With r2SCAN+rVV10, we obtain for monoclinic Cu$_2$SiSe$_3$(010)/orthorhombic barium metaniobate (010) a work of separation W$_{sep}$ of 0.893 J/m2, a shortest interfacial contact distance of 1.66 angstrom and an interface dipole of 1.27 eV.